[DFT-PBEsol] Mn2Pb3Sn in Fmm2, no. 42, biaxially strained by +2.4% in the (001) plane: longest Mn bond length in the first coordination shell = 2.962 Å, (001) out-of-plane strain = -1.090 %
[r2SCAN+rVV10] IrMnO4 in P2/m, no. 10, biaxially strained by +1% in the (100) plane (remark: doubtful): longest Mn bond length in the first coordination shell = 1.950 Å, (100) out-of-plane strain = -1.262 %
[DFT (r2SCAN)] CdMnSe2 in Cm, +0.8% biaxial strain in the (001) plane: longest Mn bond length in the first coordination shell = 2.581 Å, (001) out-of-plane strain = -0.630 %
[rev-vdW-DF2] manganese ditelluride (MnTe2) in Cmce, no. 64, biaxially strained by +1.6% in the (001) plane: longest Mn bond length in the first coordination shell = 2.679 Å, (001) out-of-plane strain = -1.886 %
[DFT-PBEsol] Mn3P in Cmcm, no. 63, uniaxial [010] strain of -2.4%: longest Mn bond length in the first coordination shell = 2.662 Å, mean transverse strain ε_trans = 0.824 %
[DFT-PBEsol] Mg2MnSe3 in Imm2, no. 44, pressure: 4 GPa: longest Mn bond length in the first coordination shell = 2.462 Å, volumetric change = -6.632 %
[DFT (r2SCAN)] MnO4Ti in P2_1/c, no. 14, biaxially strained by +1% in the (001) plane: longest Mn bond length in the first coordination shell = 1.930 Å, (001) out-of-plane strain = -0.698 %
[r2SCAN+rVV10] MnVSe3 in P21/m, +1.5% biaxial strain in the (001) plane: longest Mn bond length in the first coordination shell = 2.599 Å, (001) out-of-plane strain = -0.767 %
[DFT-PBEsol] Al3Fe2Mn in Cmmm, no. 65, pressure: 4 GPa: longest Mn bond length in the first coordination shell = 2.895 Å, volumetric change = -2.192 %
[DFT-PBEsol] manganese tetraboride (MnB4) in Pnnm, no. 58: longest Mn bond length in the first coordination shell = 2.226 Å
[DFT-PBEsol] Co3Mn3Ni2 in Immm, no. 71: longest Mn bond length in the first coordination shell = 2.922 Å
[DFT (r2SCAN)] CuMnO2 in P-1, no. 2: longest Mn bond length in the first coordination shell = 1.938 Å
[DFT-PBEsol] CuMn3 in Pmmn, no. 59, uniaxial [001] strain of -1.5% (remark: doubtful): longest Mn bond length in the first coordination shell = 2.517 Å, mean transverse strain ε_trans = 0.589 %
[DFT-PBEsol] manganese(IV) oxide (MnO2) in Pnnm, no. 58, biaxially strained by +1.5% in the (001) plane: longest Mn bond length in the first coordination shell = 1.902 Å, (001) out-of-plane strain = -1.030 %
[DFT-PBEsol] Mn2NiPdAl4 in Pmmm, +3% biaxial strain in the (001) plane: longest Mn bond length in the first coordination shell = 3.298 Å, (001) out-of-plane strain = -2.287 %
[DFT-PBEsol] Hf2Ti2Mn3Ir in Pmmm, +0.8% biaxial strain in the (100) plane: longest Mn bond length in the first coordination shell = 2.675 Å, (100) out-of-plane strain = -0.589 %
[DFT (r2SCAN)] CrMn3Ni2 in Amm2, at 4 GPa: longest Mn bond length in the first coordination shell = 2.520 Å, volumetric change = -1.383 %
[DFT-PBEsol] Co2MnPt8 in C2/m, no. 12, biaxially strained by -3% in the (100) plane: longest Mn bond length in the first coordination shell = 2.784 Å, (100) out-of-plane strain = 3.694 %
[DFT (r2SCAN)] Mn4P3 in C2/m, at 3 GPa: longest Mn bond length in the first coordination shell = 2.559 Å, volumetric change = -6.071 %
[DFT-PBEsol] FeMn2Pd6 in Fmmm, no. 69 (remark: not the ground state): longest Mn bond length in the first coordination shell = 2.805 Å
[DFT (r2SCAN)] MnSn6 in Cmcm, no. 63, pressure: 1 GPa: longest Mn bond length in the first coordination shell = 3.302 Å, volumetric change = -1.874 %
[DFT (r2SCAN)] MnAl6 in Cmcm, -1.5% uniaxial strain along [001]: longest Mn bond length in the first coordination shell = 2.625 Å, mean transverse strain ε_trans = 0.387 %
[DFT (r2SCAN)] MnNi5RhTa in Pmmm, no. 47: longest Mn bond length in the first coordination shell = 2.583 Å
[DFT-PBEsol] manganese aluminium boride MAB phase in Cmmm, no. 65: longest Mn bond length in the first coordination shell = 2.156 Å